PBEsol gives the neutral tantalum vacancy (site 1 of 2) in Ta3ZrC4 (R-3m, #166) (32-atom cell) an average DOS within approximately ±0.4 eV of the Fermi level of 0.269 states/eV per atom.
OFR2 predicts that a neutral Li interstitial in CeN (Fm-3m) (32-atom cell) has an average DOS within approximately ±0.4 eV of the Fermi level of 1.252 states/eV per atom.
HSE06+D3(BJ) gives Te substituting for S (site 1 of 2) in Hf2TaS4Se2 (P-3m1) (6.25% Te) (remark: doubtful: the k-mesh, or the interpolation on it, may be too coarse) an average DOS within approximately ±0.4 eV of the Fermi level of 0.206 states/eV per atom.
PBEsol gives a tin atom occupying an indium lattice site in In2La6NO (Fm-3m, #225) (1 in 8) (remark: doubtful) an average DOS within approximately ±0.4 eV of the Fermi level of 0.579 states/eV per atom.
r2SCAN+SOC predicts that neutral platinum on the yttrium site in PtRhYSi2 (P4/nmm, #129) (40-atom cell) has an average DOS within approximately ±0.4 eV of the Fermi level of 0.328 states/eV per atom.
r²SCAN gives cubic Laves phase Co2Ti an average DOS within approximately ±0.4 eV of the Fermi level of 1.298 states/eV per atom.
MS-PBEl predicts that In2ZnPdIr2Ti2Hf (Amm2, #38) has an average DOS within approximately ±0.4 eV of the Fermi level of 0.504 states/eV per atom.
rMS-RPBEl gives Ni2Co2W3NbGe4 (Pm, #6) an average DOS within approximately ±0.4 eV of the Fermi level of 0.619 states/eV per atom.
LDA predicts that FeNb5 (P4/mmm, #123) has an average DOS within approximately ±0.4 eV of the Fermi level of 1.051 states/eV per atom, a degree of spin polarisation around EF of 3.72 % and a maximum local spin moment of 0.753 μB.
BEEF-vdW predicts that an ultrathin sheet of Nb2PdTe6 has an average DOS within approximately ±0.4 eV of the Fermi level of 0.352 states/eV per atom.
r²SCAN gives a tin atom occupying an yttrium lattice site in hexagonal yttrium disilicide (1 in 8) an average DOS within approximately ±0.4 eV of the Fermi level of 0.481 states/eV per atom.
PBEsol predicts that Ag substituting for Fe (13-fold site) in Fe5Al8 (I-43m) (1 in 10) has an average DOS within approximately ±0.4 eV of the Fermi level of 0.559 states/eV per atom, a degree of spin polarisation around EF of -43.14 %, a net spin magnetization integrated over the cell of 11.47 μB and a maximum local spin moment of 1.824 μB.
r²SCAN predicts that a platinum atom occupying a gold lattice site in Au2Nb (P6/mmm, #191) (8.33% Pt) has an average DOS within approximately ±0.4 eV of the Fermi level of 0.305 states/eV per atom.
HSE06 predicts that a silicon atom occupying an aluminum lattice site in AlHf3N (Cmcm, #63) (1 in 6) has an average DOS within approximately ±0.4 eV of the Fermi level of 0.374 states/eV per atom.
r²SCAN predicts that As substituting for Sn (site 1 of 4) in Si3GeSn2 (P3m1) (1 in 12) has an average DOS within approximately ±0.4 eV of the Fermi level of 0.176 states/eV per atom.
r2SCAN+SOC predicts that a sulfur atom occupying a phosphorus lattice site (site 2 of 2) in zirconium monophosphide (ZrP) (R3m, #160) (1 in 14) has an average DOS within approximately ±0.4 eV of the Fermi level of 0.308 states/eV per atom.
HSE06 predicts that Zr2PtGa2 (P4/mbm) has an average DOS within approximately ±0.4 eV of the Fermi level of 0.270 states/eV per atom.
PBEsol gives In8RhLa2 (Cmmm, #65) an average DOS within approximately ±0.4 eV of the Fermi level of 0.412 states/eV per atom.
r2SCAN+SOC predicts that Sc5Te3 (P-31m, #162) has an average DOS within approximately ±0.4 eV of the Fermi level of 0.810 states/eV per atom.
HSE06 gives the neutral hydrogen interstitial in InScTe2 (R3m, #160) (28-atom cell) an average DOS within approximately ±0.4 eV of the Fermi level of 0.089 states/eV per atom.
PBEsol gives Au2RuZr (P4/mmm, #123) (remark: doubtful) an average DOS within approximately ±0.4 eV of the Fermi level of 0.230 states/eV per atom.
LDA gives SnGa3Ni4Sr2 (C222, #21) an average DOS within approximately ±0.4 eV of the Fermi level of 0.587 states/eV per atom.
BEEF-vdW predicts that a germanium atom occupying an aluminum lattice site (next to 3 Cu and 3 Pt) in Al6CuNiPt2 (P3m1, #156) (1 in 24) has an average DOS within approximately ±0.4 eV of the Fermi level of 0.223 states/eV per atom.
PBEsol predicts that an arsenic atom occupying a germanium lattice site (next to 4 Ni, 4 Pd and 1 Ti) in Ni2PdTiGe2 (P4mm, #99) (1 in 8) has an average DOS within approximately ±0.4 eV of the Fermi level of 0.906 states/eV per atom, a net spin magnetization integrated over the cell of 0.000 μB and a maximum local spin moment of 0.000 μB.